Q: What does HISS give for the (10-10) surface of CsK2At3 (P-3m1) (18.1 Å film) (remark: doubtful: it includes the strain energy of another functional's geometry)?
A: The specific surface energy is 0.23 J/m2.

Task: estimate the r²SCAN result for the (11-20) BaMgAu2Al2 surface (P-3m1, no. 164) (9.0 Å thick film).
Answer: specific surface energy 0.86 J/m2

Task: estimate the r²SCAN result for the (11-20) RbSnInCl6 surface (P312, no. 149) (3.5 Å thick film).
Answer: specific surface energy 0.14 J/m2

Task: estimate the PBEsol result for the (110) V5Cr4 surface (I4/mmm, no. 139) (12.3 Å thick film).
Answer: specific surface energy 3.06 J/m2

Q: What does vdW-DF2 give for the (001) surface of Ta2AlO6 (P42/mnm) (13.4 Å film) (remark: doubtful: it includes the strain energy of another functional's geometry)?
A: The specific surface energy is 1.78 J/m2.

Q: What does LDA give for the (100) Ti2NbGe2 surface (P4/mbm, no. 127) (6.8 Å thick film) (remark: doubtful: it includes the strain energy of another functional's geometry)?
A: The specific surface energy is 2.66 J/m2.

Q: What does PBEsol give for the (11-20) Ta4C2SbAs surface (P-6m2, no. 187) (8.3 Å thick film)?
A: The specific surface energy is 2.40 J/m2.

Task: estimate the mBEEF result for the (11-20) SrMgGa4 surface (P6/mmm, no. 191) (9.1 Å thick film) (remark: doubtful: it includes the strain energy of another functional's geometry).
Answer: specific surface energy 0.75 J/m2

Task: estimate the HSE06 result for the (010) SrLaIr2Ge4 surface (Amm2, no. 38) (11.0 Å thick film) (remark: doubtful: it includes the strain energy of another functional's geometry).
Answer: specific surface energy 1.22 J/m2

Q: What does HSE03 give for the (10-10) ZrRh3Zn2 surface (P-3m1, no. 164) (7.5 Å thick film) (remark: doubtful: it includes the strain energy of another functional's geometry)?
A: The specific surface energy is 2.09 J/m2.

Q: What does PBEsol give for the (100) LaNb2Al4 surface (I4/mmm, no. 139) (7.0 Å thick film)?
A: The specific surface energy is 1.71 J/m2.

Q: What does r²SCAN give for the (010) NiSn2 surface (Pnma, no. 62) (8.0 Å thick film)?
A: The specific surface energy is 0.83 J/m2.